Calculations on InGaPSb (space group Pmm2) ((100) in-plane biaxial strain of +2.4%, no out-of-plane cell relaxation) with SevenNet-l3i5+D3(BJ) (machine-learned potential) (remark: without LO-TO splitting) yield an ω$_{max}$(Γ) of 319 cm-1.

Calculations on KLiNb$_2$O$_6$ (space group R3m) ((0001) in-plane biaxial strain of +1.6%, no out-of-plane cell relaxation) with HSE06@PBE yield a theoretical band-gap energy of 3.88 eV.

Calculations on PbAl$_2$ZrO$_6$ (space group I$\bar{4}$2m) with DFT-PBE yield a theoretical band-gap energy of 2.08 eV.

Calculations on CuVOTe (space group P4/nmm) (+1% biaxial strain in the (001) plane) with DFT-PBEsol yield a lattice constant a of 3.625 angstrom, a unit cell dimension c of 9.353 angstrom, a theoretical density of 6.974 g/cm^3, an average nearest-neighbor distance of 2.316 angstrom, a shortest Te nearest-neighbour distance of 2.649 angstrom and a maximum distance from Te to its first-shell neighbors of 2.649 angstrom.

With DFT-PBE, we obtain for In$_2$GaAlP$_2$As$_2$ (space group Pm) (Pm-ordered, unlike-pair fraction 46%) a ΔE relative to the Pm ordered structure (62% unlike pairs) of 20.18 meV/atom.

With DFT-PBE, we obtain for Ruddlesden-Popper Sr$_2$HfO$_4$ (space group I4/mmm) ((100) plane strained biaxially by +0.8%) a unit cell dimension c of 12.93 angstrom, a theoretical density of 6.309 g/cm^3, an average nearest-neighbor distance of 2.183 angstrom, a shortest Sr nearest-neighbour distance of 2.441 angstrom, a maximum distance from Sr to its first-shell neighbors of 2.441 angstrom and an out-of-plane strain ε$_⊥$ for the (100) orientation of -0.347 %.

Calculations on WMoCuAl$_5$ (space group P4/mmm) with SevenNet-l3i5 (machine-learned potential) (remark: without LO-TO splitting) yield an ω$_{max}$(Γ) of 343 cm-1.

With SevenNet-0 (machine-learned potential), we obtain for Nb$_2$Se$_5$ (space group I4/mmm) a bulk modulus B$_0$ of 50 GPa.

With rev-vdW-DF2, we obtain for AlB$_2$N$_3$ (space group Amm2) (under an applied pressure of 1 GPa) a lattice constant a of 6.172 angstrom, a b lattice parameter of 2.672 angstrom, a unit cell dimension c of 14.38 angstrom, a theoretical density of 2.539 g/cm^3, an average nearest-neighbor distance of 1.494 angstrom and a shortest Al nearest-neighbour distance of 1.725 angstrom.

With DFT-PBE, we obtain for SrLaAlO$_4$ (SLAO) (space group I4mm) a cell volume per atom of 13.0 Å3/atom.

Calculations on PtNiCu2 (space group C2/m) with DFT-PBE (remark: doubtful: it includes the strain energy of another functional's geometry) yield a heat of formation of -0.08 eV per atom.

Calculations on A15 Mo3Al (space group Pm-3n) (+2.4% biaxial strain in the (001) plane, other dimensions held) with DFT (r2SCAN) yield a density of electronic states g(E) within roughly 0.2 eV on either side of the Fermi level of 0.471 states/eV per atom, a strain energy of 28.91 meV/atom and an average in-plane normal stress (+ tensile, − compressive) of 12.27 GPa.